Q: What does rSCAN give for monoclinic Si6GeC3Sn2 in Cm (remark: doubtful: it includes the strain energy of another functional's geometry)?
A: The formation energy referenced to the Cm phases of Si3Ge2Sn and Si3C2Sn is -85.84 meV atom⁻¹.